Task: estimate the HISS result for O interstitial in an amorphous In-Zn mixed oxide (In:Zn = 1:2 by moles of metal) (remark: a learned potential made the glass; not checked against measurements; it may sooner change its charge at some sites; a lower hop is often missed).
Answer: standard deviation over sites of the lowest single-hop barrier (charge -2, the spare oxide ion moves on) 0.45 eV